Computed values

Formula  Case  Method  Remark  Core-level Hf 4f7/2 binding energy (from the vacuum level of the adsorbate-free surface, calibrated to one measured line) [eV]
monoclinic HfO2(-111) hydroxylated to 2.3 bridged and 2.3 terminal OH groups/nm²  surface Hf atom (bonded to 6 O, and to N of the adsorbate; 1.8 Å below the adsorbate-free surface's top heavy atom; one of 2 alike) beside the adsorbed product of the step O-Hf(NMe2)3* + O → O-Hf(NMe2)2(NMeCH2)* + OH (earlier: Hf(NMe2)4 binds at O-H and loses NMe2 as HNMe2), coverage 0.76 per nm²  HSE06 ΔSCF on r2SCAN+rVV10 geometries  its lab check passed, but had no case like this; its calibration, in a metal, may not carry over; the product may have lower forms; less sure for a transition metal in a compound  21.28